olivine-type Mg2GeS4 by strained cells' stresses (r2SCAN+rVV10) → longitudinal modulus used as AMSET input 104 GPa
Ag2HgSiTeSe3 (Cm), (001) slab by r2SCAN+rVV10 → specific surface energy 0.36 J/m^2
NdMgGa (P-62m), (21-31) slab by r2SCAN → specific surface energy 1.16 J/m^2
GaAlP2 (P-4m2), temperature: 300, grain: 20, mass of: Ga, mass: 27.0 by Boltzmann equation in r2SCAN, with Ga's mass set to 27 → r2SCAN Boltzmann-transport lattice thermal conductivity κ_lat at 300 K, averaged over x, y and z, with the mass of one element artificially changed 96.65 W/m·K, largest principal value of the r2SCAN BTE lattice thermal conductivity tensor at 300 K with the mass of one element artificially altered 97.83 W/m·K, smallest principal component of the lattice thermal conductivity tensor at 300 K from the Boltzmann transport equation with r²SCAN and a modified mass for one element 94.29 W/m·K, κ_lat anisotropy ratio (max/min) at 300 K from the r2SCAN phonon BTE with mass substitution on a single element 1.04, κ_lat (avg., isotopically pure, 300 K, r2SCAN-BTE, mass of one element modified) 98.23 W/m·K, mean relative phonon linewidth at 300 K (BTE, r2SCAN, one element's mass changed) 0.29 %
SrP3 (C2/m), (11-1) slab by r2SCAN → specific surface energy 0.74 J/m^2
DyCu4Zn2 (I4/mmm), (110) slab by r2SCAN → specific surface energy 1.37 J/m^2
Mg3Ga3Al (Imm2), (011) surface by r2SCAN → specific surface energy 0.82 J/m^2
PbTi2O5 (Pmmn) by Boltzmann equation in r2SCAN → wave-like tunneling fraction of the lattice thermal conductivity at 300 K from the Boltzmann transport equation with r2SCAN 16.40 %, highest-to-lowest directional ratio of lattice thermal conductivity κ_l at 300 K obtained by solving the BTE with r2SCAN force constants 2.94, minimum over directions of the lattice thermal conductivity κ_l at 300 K from r2SCAN Boltzmann transport 1.37 W/m·K, mean relative phonon linewidth at 300 K (BTE, r2SCAN) 3.89 %, average κ_L (r2SCAN, 300 K) 2.8 W/m·K